At the r2SCAN+rVV10//rev-vdW-DF2 level, the reaction 6 Al(CH3CH(CH2)CH3)3(g) + Ru(CO)4(g) → RuAl6(s) + 9 CH3CH(CH3)CH3(g) + 9 CH3C(CH2)CH3(g) + 4 CO(g) (remark: this method missed its lab check, putting depositions too far uphill) shows a reaction energy without zero-point or thermal corrections of -0.25 eV, a Δ_rG at 200 °C, p_i = 1 bar for every gas of -11.41 eV, a Δ_rG at 300 °C, p_i = 1 bar for every gas of -13.59 eV and a Δ_rG at 400 °C, p_i = 1 bar for every gas of -15.73 eV.

At the ωB97M-V/SMD//B3LYP-D4 level, the aqueous Ge(OH)2F-OGe(OH)3 + HF2⁻ reaction (Ge–O cleavage, GeO2 cluster model) (associative attack at 1 molar etchant, with 3 more water molecules included explicitly) (remark: this method missed its lab check) shows a ΔG(TS4) vs. separated reactants (Ge–O cleavage, 25 °C) of -9.6 kJ/mol and a Gibbs energy ΔG of the post-reactive complex relative to the reactants at infinite separation (25 °C) of -32.3 kJ/mol.

At the r²SCAN level, Tc incorporated on the Hf sublattice in monoclinic HfO2 (P2_1/c) (total magnetic moment 1 μB for q = +2 and 2 μB for q = +1) shows a configuration coordinate displacement ΔQ for the +2/+1 transition of 2.04 amu^½ Å and a largest atomic displacement between the +2 and +1 charge states of 0.10 Å.

According to HSE06 ΔSCF on r2SCAN geometries, a Zn atom (with a share of the trapped electrons; neighbours O at 1.99, 2.00 and 2.18 Å; nearest metal Ga at 2.51 Å; 1.81 Å from the defect) at an O vacancy (charge 0; the missing O was bonded to 1 In, 1 Ga and 2 Zn; nearest metals Ga at 1.7 Å, Zn at 1.8 Å, Zn at 2.3 Å, In at 2.4 Å and Zn at 3.2 Å) in amorphous InGaZnO4 (remark: not checked against measurements; a learned potential made the glass) has a Zn 2p core-level binding energy shift relative to the Zn average in the defect-free film of -0.30 eV.

According to LAK on r2SCAN geometries, the F-43m GaAs host with sulfur incorporated at 3.12% of the arsenic lattice positions (6.9×10²⁰ cm⁻³) (periodic neutral impurities, r2SCAN lattice of the undoped host, spin-orbit coupling neglected) (remark: not checked against measurements) has a Fermi velocity relative to that of the undoped band, corrected for supercell zone folding of 0.93, an unfolded spectral weight at the Fermi level of 70 %, a S contribution to the band at the Fermi level of 5.8 % and a site-projected band weight at the Fermi surface (replaced atom, before doping) of 1.2 %.

According to optB88-vdW//r2SCAN+rVV10, (cyclopentadienyl)tris(dimethylamido)hafnium adsorbed on a full inhibitor layer of bis(dimethylamino)dimethylsilane (bound by SiMe2(NMe2)2 → SiC6H17N2* + ½ H2; 1.9 per nm²) on clean ruthenium (0001) surface (in-plane cell area 1.57 nm²) (remark: not checked against measurements) has a molecular ΔE_ads (negative for binding) of -0.96 eV.

According to scalar-relativistic Hartree-Fock, a neutral K atom interacting with a neutral Tl atom in vacuum (lowest electronic state found, relative to the separated-atom limit) (remark: not checked against measurements; lacks spin-orbit coupling, which matters here) has an interatomic potential energy U(r) at r = 1 Å of 182.9 eV, an interatomic potential energy U(r) at r = 1.1 Å of 123.7 eV, an interatomic potential energy U(r) at r = 1.2 Å of 85.37 eV, an interatomic potential energy U(r) at r = 1.3 Å of 59.74 eV, an interatomic potential energy U(r) at r = 1.4 Å of 42.27 eV and an interatomic potential energy U(r) at r = 1.5 Å of 30.21 eV.

At the r2SCAN on HSE06 geometries level, the point defect W_Ga in beta-Ga2O3 (C2/m, no. 12) (charge +2, spin 1/2, on the Ga site with 6 O at a mean 2.00 Å, about Cs symmetry, nucleus: W with 6 O at 1.91 to 2.07 Å, part of the defect and with the most spin) shows a Voronoi spin population of the atom of 0.744 electrons.